Simulation summary

Q: What does r2SCAN shifted to the HSE06 gap give for N2 Se1 Th2 [P6_3/mmc]?
A: The theoretical absorption threshold measured from the band-gap energy is 0.60 eV, the threshold energy for direct absorption of 10 per micrometer is 4.01 eV, the direct absorption coefficient at 589 nm is 0.00 per μm and the photovoltaic efficiency limit of a 0.5 μm film from direct optical transitions is 6.6 %.

Task: estimate the r2SCAN+U+rVV10 shifted to the HSE06 gap result for CdFe2I2Br6 [P-3].
Answer: theoretical absorption threshold measured from the band-gap energy 0.02 eV, threshold energy for direct absorption of 10 per micrometer 2.12 eV, direct absorption coefficient at 589 nm 7.4 per μm and photovoltaic efficiency limit of a 0.5 μm film from direct optical transitions 22.2 %

Q: What does r2SCAN+rVV10 shifted to the HSE06 gap give for Ba4 Bi2 Pd1 Sb2 [C2/m]?
A: The theoretical absorption threshold measured from the band-gap energy is 0.58 eV, the threshold energy for direct absorption of 10 per micrometer is 1.33 eV, the direct absorption coefficient at 589 nm is 28 per μm and the photovoltaic efficiency limit of a 0.5 μm film from direct optical transitions is 8.9 %.

Task: estimate the r2SCAN+rVV10 shifted to the HSE06 gap result for FeVSe2 [P21/c].
Answer: theoretical absorption threshold measured from the band-gap energy 0.00 eV, threshold energy for direct absorption of 10 per micrometer 1.50 eV, direct absorption coefficient at 589 nm 34 per μm and photovoltaic efficiency limit of a 0.5 μm film from direct optical transitions 31.1 %